Calculated properties

Calculations on Sr3O2I2 (C2/m, No. 12) with r2SCAN+rVV10 yield a ratio of the larger to the smaller of the average electron and hole effective masses of 12.00.
With r2SCAN+rVV10, we obtain for ZnSr2O2Cl2 (I4/mmm, No. 139) a ratio of the larger to the smaller of the average electron and hole effective masses of 1.69.